Simulation summary

Within DFT (PBEsol), tetragonal ThGaY4S4(1 0 0) (#87) is found to have an E_surf of 1.01 J/m2. hexagonal Co3Sc2Ge(20-23) (#194) was studied in DFT (r2SCAN), where its E_surf equals 1.94 J/m2.